Computed values

SrTl2Sb2 (R-3m) by PET-OMat-S (machine-learned potential) → GH 14.41 GPa, VRH Young's modulus 36.84 GPa, elastic stiffness constant C11 53.35 GPa, elastic stiffness constant C12 15.57 GPa, elastic stiffness constant C13 17.40 GPa, elastic stiffness constant C33 42.45 GPa